Compound & Symmetry & Theory & Average distance from the Cs site to its 6 nearest neighbors [Å] \\
\hline
Cs$_{3}$Bi$_{3}$Te$_{2}$SSe$_{3}$ & Cm & HSE & 3.668 \\
Cs$_{2}$TlInBr$_{4}$ & P2/m & r²SCAN & 3.609 \\